DFT results

We ran r2SCAN on PtSiSr (P21/c) and found that its calculated density is 7.49 g/cc, its E_hull (compound itself excluded from the hull) is 80 meV atom⁻¹, its cohesive energy E_c is 5.06 eV atom⁻¹ and its electronic DOS g(E_F) is 0.24 per eV per atom.
We ran r2SCAN on FeMn2Si (Cmcm) and found that its formation energy per atom is -0.2 eV atom⁻¹.
We ran r2SCAN+rVV10 on Ni2(OH)4·H2O (P1) and found that its calculated density is 2.95 g/cc, its E_hull (compound itself excluded from the hull) is 47 meV atom⁻¹ and its cohesive energy E_c is 4.00 eV atom⁻¹.
When FeHfP (Pnma) is calculated with PBE, the average volume per atom is 14 Å^3/atom.
When F6GaLiPb (P-31c) is calculated with r2SCAN, the calculated density is 5.43 g/cc, the E_hull (compound itself excluded from the hull) is -2 meV atom⁻¹ and the cohesive energy E_c is 4.27 eV atom⁻¹.
When CsLiPtSe3 (P63/mmc) is calculated with vdW-DF-cx, the formation energy per atom is -0.6 eV atom⁻¹.
We ran r2SCAN on AsBaGeMn2 (P4/mmm) and found that its site magnetic moment (max.) is 3.92 μ_B, its μ_0M is 0.00 T, its modulus of the electron spin polarization P(E_F) is 0.0 % and its ferromagnetic stabilization energy relative to the lowest competing magnetic order is -213 meV per magnetic atom.
We ran HSE06 on F3RbSn (P63mc) and found that its calculated minimum direct band gap is 5.66 eV.
We ran optB86b-vdW on I4SSb4Se3 (Pm) and found that its calculated density is 5.60 g/cc and its E_hull (compound itself excluded from the hull) is 1 meV atom⁻¹.
We ran r2SCAN+U on Al3Cr2Fe3O12 (R-3) and found that its calculated density is 4.79 g/cc and its E_hull (compound itself excluded from the hull) is 29 meV atom⁻¹.
We ran r2SCAN+rVV10 on ThPS (P4/nmm) and found that its formation energy per atom is -1.8 eV atom⁻¹.
We ran r2SCAN+rVV10 on CdO6TeTi (P312) and found that its formation energy per atom is -2.0 eV atom⁻¹.
When NaScTi2O6 (P21/m) is calculated with HSE06, the calculated minimum direct band gap is 3.98 eV.
We ran r2SCAN on Cu2O (Pn-3m) and found that its electronic part of the relative permittivity at the r²SCAN level is 8.31. In the lab, it shows an electronic permittivity of 6.2 (298 K).
We ran r2SCAN+rVV10 on CdIn4MnS8 (R3m) and found that its formation energy per atom is -0.8 eV atom⁻¹.
We ran HSE06 on Ba4Lu2O11Ti2 (Fmm2) and found that its calculated minimum direct band gap is 4.50 eV and its calculated density is 6.55 g/cc.
When Al2Ba (I41/amd) is calculated with PBE, the average volume per atom is 31 Å^3/atom.
When AgGaLa2O6 (R-3) is calculated with r2SCAN, the site magnetic moment (max.) is 0.69 μ_B, the μ_0M is 0.00 T and the ferromagnetic stabilization energy relative to the lowest competing magnetic order is -41 meV per magnetic atom.
When FeLi2NiO4 (P2/m) is calculated with HSE06, the formation energy per atom is -1.7 eV atom⁻¹.
When SrMgCu2P2 (P63/mmc) is calculated with HSE06, the calculated band gap is 0.4 eV.
When Al2CN2Si (P63mc) is calculated with r2SCANh, the average volume per atom is 10 Å^3/atom.
When TbZn (Pm-3m) is calculated with PBE, the calculated density is 8.10 g/cc, the E_hull (compound itself excluded from the hull) is -35 meV atom⁻¹ and the electronic DOS g(E_F) is 1.42 per eV per atom.
We ran r2SCANh on BeFH (Pna21) and found that its average volume per atom is 10 Å^3/atom.
We ran r2SCAN+rVV10 with independent particles and HSE06's gap, at long wavelengths on half-Heusler LiNZn (gap: HSE06, wavelength: 589, thickness: 500) and found that its independent-particle refractive index in the long-wavelength limit is 2.37 and its static birefringence Δn (IPA) is 0.000.
We ran r2SCAN+U+rVV10 on BrCl3Mo (P-1) and found that its site magnetic moment (max.) is 1.43 μ_B, its μ_0M is 0.00 T and its ferromagnetic stabilization energy relative to the lowest competing magnetic order is -3 meV per magnetic atom.
We ran PBE on inverse spinel Mn2FeO4 (Imma) and found that its formation energy per atom is -1.5 eV atom⁻¹.
When GaGeLa (I41md) is calculated with r2SCAN, the average volume per atom is 23 Å^3/atom.
When FeH4NS2 (C2/c) is calculated with r2SCAN+rVV10, the magnetic moment per atom is 0.0 μB per atom.
We ran r2SCAN on Ag2F6NaRh (Fm-3m) and found that its calculated density is 5.57 g/cc, its E_hull (compound itself excluded from the hull) is 70 meV atom⁻¹ and its cohesive energy E_c is 3.52 eV atom⁻¹.
When BaLi2S4Sn (I-42m) is calculated with DD-r2SCANH with spin-orbit coupling, the calculated band gap is 4.3 eV. Measurements on BaLi2S4Sn (I-42m) find a band gap of 3.07 eV (tetragonal).
We ran r2SCAN+rVV10 on Br5Cs2Pt (P4/mmm) and found that its average volume per atom is 37 Å^3/atom.
When CoLiNbO4 (P212121) is calculated with r2SCAN+U, the calculated band gap is 3.0 eV.